formula, system, theory, remark, vertical electron affinity [eV]
gaseous Cr(CO)4(CNMe), name: tetracarbonyl(methyl isocyanide)chromium, PBE0-D3(BJ)//ωB97X-D3(BJ), not checked against measurements; the double hybrid and the other functionals disagree, 1.30